Simulation summary

Q: What does LDA give for a Si-on-Tl substitution (6-fold site) in orthorhombic Cl9Nb2S4Tl5 (Immm) (1 out of 10)?
A: The cell spin magnetic moment is 1 μB and the largest atomic spin magnetic moment is 0.610 μB.